the reaction NH* → H* + N* on Mo(110) by optB88-vdW//rev-vdW-DF2 (remark: the same calculation in rev-vdW-DF2 missed its lab check) → forward barrier Ea,fwd, referenced to the adsorbed reactant 1.22 eV